Calculations on Ni2AlCo2 (C2/m) with DFT-PBEsol yield a mean Al-site bond distance (CN = 12) of 2.493 angstrom.
With DFT-PBEsol, we obtain for InAl2 (C2/m) a mean Al-site bond distance (CN = 12) of 3.029 angstrom.
With DFT-PBEsol, we obtain for Sn3Al7 (C2/m) a mean Al-site bond distance (CN = 12) of 3.025 angstrom.
With DFT-r2SCAN, we obtain for Al2Ni3Co (P2/m) a mean Al-site bond distance (CN = 12) of 2.554 angstrom.
Calculations on Pt2Co3Al (P2/m) with DFT-PBEsol yield a mean Al-site bond distance (CN = 12) of 2.585 angstrom.
With DFT-PBEsol, we obtain for La2Al (C2/c) a mean Al-site bond distance (CN = 12) of 3.433 angstrom.